Computed values

gas-phase oxidative addition Ru(cymene) + HF → RuH(cymene)F, cymene: p-cymene
functional: ωB97X-V
Hirshfeld charge of Ru in the first reactant: 0.19 e